Simulation summary

Formula, Symmetry, System, Method, Remark, Result
fluorinated m-ZrO2(-111) with 18.0 F/nm², -, "ligand transfer F* + GaCl3 → Cl* + GaFCl2, which hands Cl to a top Zr atom (originally bonded to 5 F and 3 O), surface unit cell of 1.33 nm²", r2SCAN+rVV10, "not checked against measurements; the starting site has a lower form; the surface is metastable, as it has a lower form", energy of adsorption before the reaction step (negative if bound) -0.99 eV
α-cristobalite SiO2(101) with 4.9 single silanols per nm², -, "band of the O-H stretch of hydrogen-bonded OH bonded to Si (the higher in wavenumber of 2 such; one mode per cell) at the reacting site before the step O-Hf(C5H5)(NMe2)2* → O-HfH(C5H5)(NMe2)* + MeN=CH2 (earlier: HfCp(NMe2)3 binds at O-H and loses NMe2 as HNMe2), 1.6 nm² cell", DFT-PBEsol, "not checked against measurements; rough, from few k-points", in-plane infrared intensity Ix + Iy per cell 1200 km/mol
Si + Y system (two neutral atoms in free space), -, "zero of energy at infinitely separated atoms, lowest electronic state obtained", scalar-relativistic CCSD(T), not checked against measurements, energy relative to the separated atoms at R = 0.25 Å 6267.4 eV; energy relative to the separated atoms at R = 0.3 Å 4081.6 eV; energy relative to the separated atoms at R = 0.35 Å 2805.8 eV; energy relative to the separated atoms at R = 0.4 Å 2020.4 eV; energy relative to the separated atoms at R = 0.45 Å 1494.6 eV; energy relative to the separated atoms at R = 0.5 Å 1103.6 eV
(100)-(2×1) Si0.5Ge0.5 with one Cl on each dimer atom, -, "etch step (*Ge)2GeCl2 + H(g) → (*Ge)GeHCl2 + *Ge• (H• breaking the Ge-Ge back bond; once the site has reacted with 1 Cl2), at a site where one Ge atom starts bonded to Cl at 2.14, Cl at 2.25, Ge at 2.43, Ge at 2.53 Å, 1.22 nm² cell", HSE06-D3(BJ)//r2SCAN+rVV10 with a ωB97M-V cluster correction, not checked against measurements; includes the strain of a crowded layer; one random arrangement of the alloy, reaction energy from the separated reactants to the product -2.26 eV
dissociation step *CH3NH2 → *CH3 + *NH2 on the (111) facet of Ni, -, -, optB88-vdW//rev-vdW-DF2, not checked against measurements, ΔEr (each adsorbed species calculated separately) 0.07 eV
amorphous In-Ga-Zn-O (In:Ga:Zn = 1:3:2), -, "O atom (bonded to 2 Ga and 1 Zn; 3.11 Å from the defect) at an O vacancy holding one H (charge -1; as H on metal; the missing O was bonded to 1 Ga and 3 Zn; nearest metals Ga at 1.6 Å, Zn at 1.6 Å, Ga at 2.0 Å, Ga at 3.2 Å and Ga at 3.3 Å)", HSE06 on r2SCAN geometries, "such values missed their lab check; a learned potential made the glass; it may ionize in a larger cell; metals trap two of the electrons, and in HSE06 such forms are almost never as stable as charge +1", ¹⁷O quadrupolar coupling constant C_Q -3.65 MHz
gas-phase reaction BH2Br → BHBr + H, -, -, optB88-vdW//PBE0-D3(BJ), not checked against measurements, 298 K enthalpy of reaction 426.4 kJ/mol
amorphous In-Ga-Zn oxide (In:Ga:Zn = 4:2:3), -, "In atom (bonded to 5 O at 2.06 to 2.30 Å), defect-free, quenched sample 6", HSE06 on r2SCAN geometries, "such values missed their lab check, which had only other elements; a learned potential made the glass", ¹¹⁵In quadrupolar coupling constant C_Q 437 MHz
a-HfO2/a-SiO2 stack, -, Hf atom (bonded to 6 O at 1.97 to 2.63 Å; 5.0 Å into the amorphous HfO2 from the interface) in a stack, DFT-HSE06, one small model of the interface, IAO atomic charge of hafnium in the electronic ground state 1.50 e
gaseous SnF2I⁺, -, cation of: difluoroiodotin, ωB97M-V//ωB97X-D3(BJ), -, 2S+1 (ground state) 1
"atomic Cl adsorbed on hydroxylated MgO(111), with 13.1 bridging OH per nm²", -, adsorbate density 1.09 nm^-2, RPBE-D3//r2SCAN+rVV10, "not checked against measurements; the gap nearly closes, so it's sensitive to the cell and method", "electronic adsorption energy ΔE_ads, exothermic negative -1.59 eV; E(adsorbate/surface) − E(surface) − ½E(Cl2) -0.29 eV"
amorphous In-Ga-Zn-O (In:Ga:Zn = 2:2:1), -, "Ga atom (bonded to 5 O at 1.87 to 2.08 Å), non-defective cell, melt-quench realization 1", DFT-r2SCAN, such values missed their lab check; a learned potential made the glass, ⁷¹Ga quadrupole coupling constant (C_Q) 12.0 MHz; electric-field-gradient (EFG) asymmetry η 0.89
alpha-Al2O3, #167, "Mg–H defect pair (Mg_Al–H_i), lowest-energy configuration for each charge state", DFT-HSE06, the supercell may bias an open shell's anisotropy; not checked against measurements, "thermodynamic transition level ε(+2/0) relative to the valence band maximum at a hydrostatic volumetric strain of -1.5% 0.374 eV; thermodynamic transition level ε(+2/0) relative to the valence band maximum at a hydrostatic volumetric strain of +1.5% 0.464 eV; thermodynamic transition level ε(+2/0) relative to the valence band maximum under -2% biaxial strain in the (001) plane 0.269 eV; thermodynamic transition level ε(+2/0) relative to the valence band maximum under +2% biaxial strain in the (001) plane 0.364 eV; Fermi level above EV at which the stable charge state changes between +2 and 0, for the lowest-energy defect orientation at -1% strain under uniaxial stress along [100] 0.385 eV; Fermi level above EV at which the stable charge state changes between +2 and 0, for the lowest-energy defect orientation at +1% strain under uniaxial stress along [100] 0.397 eV"
(1 0 0)//(0 1 0) asymmetric boundary (90°) in MnP-structured NiSi, -, -, r2SCAN + Landauer transport, this method missed its lab check on pure metals' clean boundaries, areal resistance 1.95 fΩ m²; mean electron reflection probability for incidence from the (1 0 0) grain 56.0 %; mean electron reflection probability for incidence from the (0 1 0) grain 51.1 %; specific Landauer conductance (per unit area) 0.2748 ×10¹⁵ S/m²
amorphous In-Ga-Zn-O (In:Ga:Zn = 1:1:2), -, "In atom (bonded to 5 O; 2.72 Å from the defect) at interstitial H (charge +1; as a hydroxyl; nearest metals Zn at 2.3 Å, In at 2.5 Å, Zn at 2.6 Å, In at 2.7 Å and Zn at 3.2 Å)", DFT-r2SCAN, "such values missed their lab check, which had only other elements; a learned potential made the glass", ¹¹⁵In quadrupolar coupling constant C_Q 196 MHz; electric-field-gradient (EFG) asymmetry η 0.66
monoclinic HfO2, -, "Sc–H defect pair (Sc_Hf–H_i), total spin moment of 1 μB in the +1 charge state and 0 μB in the 0 charge state", DFT-HSE06, the host itself traps this carrier about as well, trap level Et − Ev (+/0) 0.34 eV; trap depth Ec − Et (+/0) 5.38 eV
charge-compensated wurtzite AlN with 4.17% of the cation sites and 4.17% of the N sites vacant, -, "variable-cell relaxation to zero stress, Al46N46 supercell", r2SCAN+rVV10, -, c-axis longitudinal speed of sound under open-circuit conditions 10.35 km s⁻¹
reaction RuO(dmpd)* → Ru(dmpd)* + O* on Ru(10-11), -, "dmpd: 2,4-dimethylpentadienyl", harmonic transition-state theory on RPBE//rev-vdW-DF2, -, log10(kf/s⁻¹) at 200 °C 9.5; log10(kf/s⁻¹) at 300 °C 10.1; log10(kf/s⁻¹) at 400 °C 10.5; log10 of the backward rate constant in site⁻¹ s⁻¹ at 300 °C and unit coverages 7.0
Be-Ti co-doped wurtzite GaN with 8.33% Be and 8.33% Ti on the cation sites, -, "fully relaxed Ga40Be4Ti4N48 supercell, one special quasi-random structure", DFT-r2SCAN, not checked against measurements, unit-cell dimension a 3.169 Å; c-axis lattice parameter 5.133 Å
"indium zinc oxide (amorphous, 1 In per 3 Zn)", -, "Zn atom (bonded to 4 O; 2.57 Å from the defect) at an O vacancy holding one H (charge +1; as H on metal; the missing O was bonded to 1 In and 3 Zn; nearest metals Zn at 1.7 Å, In at 2.1 Å, Zn at 2.2 Å, Zn at 2.5 Å and Zn at 3.1 Å)", LAK on r2SCAN geometries, "such values missed their lab check; a learned potential made the glass; the sign means little, as η is near 1", ⁶⁷Zn NMR quadrupolar coupling parameter C_Q 19.3 MHz
wurtzite AlN doped with 8.33% Yb on the cation sites, -, "fully relaxed Al44Yb4N48 supercell, one special quasi-random structure", r2SCAN+rVV10, -, c-axis longitudinal speed of sound under open-circuit conditions 9.43 km s⁻¹
"ZrO2:(La,F) in the polar Pca2₁ phase, 12.5% cation-site La and 6.25% anion-site F", -, "at zero stress, single quasirandom Zr28La4O60F4 supercell without domain walls, tensor axes: 1 long axis, 3 along P (P = 0 in fluorite)", r2SCAN+rVV10, -, clamped-ion piezoelectric constant e33 0.54 C/m²; internal-strain term of e33 -1.92 C/m²; clamped-ion component C33 of the elastic tensor 394 GPa
gaseous Al(SiF2CH3)(CH3)2, -, -, ωB97X-D3(BJ), -, molecular dipole moment 2.72 D
gas-phase dissociative electron attachment e⁻ + Sn(O)Me2 → SnMe2⁻ + O, -, -, ωB97M-V//ωB97X-D3(BJ), not checked against measurements, thermochemical onset at 0 K 2.84 eV